| crystal | system | theory | ⟨W–O⟩ [Å] | ⟨W–C⟩ [Å] | nearest H–H distance between neighbouring molecules [Å] | intermolecular d_min(C···H) [Å] | intermolecular d_min(O···H) [Å] | intermolecular d_min(W···C) [Å] |
|---|---|---|---|---|---|---|---|---|
| solid W(C5Me5)(CH2SiMe3)O2 (CH2SiMe3 has SMILES C[Si](C)(C)[CH2-]) | molecular crystal, space group Pnma, 4 formula units per primitive cell | rev-vdW-DF2 | 1.755 | 2.389 | 2.07 | 2.64 | 2.53 | 4.00 |